Computed values

HSE06+D3(BJ) run on ordered SnS₁.₅Se₀.₅ (Cm) (remark: doubtful: it includes the strain energy of another functional's geometry) finished: total energy minus that of the Cm configuration in which 38% of pairs are unlike = 4.001 meV per atom